Simulation summary

tetragonal NbMoN (No. 129)
functional: r2SCAN
bulk modulus: 304 GPa

orthorhombic Ce₃B₂N₄ (No. 71)
functional: HSE06
calculated bandgap: 0.00 eV

YbCoGe2 (Cmcm)
functional: r2SCAN
elastic constant C44: 49.4 GPa
elastic constant C55: 25.9 GPa
elastic constant C66: 21.0 GPa

tetragonal Ta₂NiPt (No. 99)
functional: r2SCAN
interband ε2 at 3 eV: 21
interband ε2 at 5 eV: 16